Calculated properties

compound, symmetry, system, method, remark, defect formation energy [eV]
Sc₄C₂SbTe, No. 187, "Sb_Sc (q = 0) center (site 2 of 2), 32-atom cell, from the pure elements", MACE-MPA-0 (machine-learned potential), -, 3.05
Hg₅Cd₂Te₇, No. 119, "v_Cd (q = 0) center, 28-atom cell, from the pure elements", r2SCAN, -, 2.72
La2Ir3RhSi4, P-4m2, "neutral Ir-on-Rh antisite, 40-atom cell, from the pure elements", PET-MAD-S 1.6 (machine-learned potential), -, 0.05
IrFe₃Si₄, No. 146, "Fe_Ir (q = 0) center, 32-atom cell, from the pure elements", SevenNet-0 (machine-learned potential), -, 0.14
ZnCrSF₅, No. 1, "v_F (q = 0) center (site 8 of 10), 32-atom cell, from the pure elements", HSE06, doubtful: a label or description may not fit the structure that was computed, 2.40
Al₂Cu₅Ni, No. 123, "Al_Cu (q = 0) center (next to 4 Al, 6 Cu and 2 Ni), 32-atom cell, from the pure elements", PET-OMAD-S (machine-learned potential), -, -0.41
PtLa₂Ba, No. 166, "v_La (q = 0) center, 28-atom cell, from the pure elements", PBEsol, -, 1.97
Al₆PAs₅, No. 5, "v_As (q = 0) center (site 3 of 3), 48-atom cell, from the pure elements", SevenNet-l3i5 (machine-learned potential), -, 3.47
elpasolite-type FeLiK₂F₆, No. 225, "v_Li (q = 0) center, 40-atom cell, from the pure elements", PBEsol, -, 4.80
FeMnSr₂O₆, No. 123, "v_Mn (q = 0) center, 40-atom cell, from the pure elements", r2SCAN, doubtful, 8.83
CoCaNaH₆, No. 216, "v_Na (q = 0) center, 36-atom cell, from the pure elements", r2SCAN, -, 3.76
Ga₂InPAs₂, No. 8, "v_Ga (q = 0) center (next to 2 As and 2 P), 36-atom cell, from the pure elements", r2SCAN+D3(BJ), doubtful: it includes the strain energy of another functional's geometry, 4.25
YAu4Sn, P4/mmm, "neutral Sn vacancy, 24-atom cell, from the pure elements", HSE06, doubtful: it includes the strain energy of another functional's geometry, 1.00
CuEuSb, No. 194, "Sbᵢ (q = 0) center, 24-atom cell, from the pure elements", MACE-MPA-0 (machine-learned potential), -, 1.98
Cs₄Rb₂SbBi, No. 187, "v_Sb (q = 0) center, 32-atom cell, from the pure elements", r2SCAN, -, 2.93
TaLaN₂O, No. 57, "v_La (q = 0) center, 40-atom cell, from the pure elements", r2SCAN+D3(BJ), -, 10.32